DFT results

[r2SCAN+rVV10//rev-vdW-DF2] reaction Mo(PhEt)2* → Mo(PhEt)* + PhEt* on Mo(110) precovered with 0.6 PhEt per nm², 1.75 nm² cell, PhEt: ethylbenzene (remark: the same calculation in rev-vdW-DF2 missed its lab check on clean surfaces' barriers; the path may rise further; any barrier to entering the layer is left out; only an estimate, as no saddle converged): transition-state energy relative to the gas-phase reactant = -1.42 eV
[optB88-vdW//rev-vdW-DF2] the reaction CH3OH* → CH3O* + H* on Ir(211) precovered with 12.8 F per nm², 1.09 nm² cell (remark: the same calculation in rev-vdW-DF2 missed its lab check on clean surfaces' barriers; the barrier may be far too high, as the path may not begin at the reactant's lowest pose; any barrier to entering the layer is left out): transition-state energy relative to the gas-phase reactant = 0.20 eV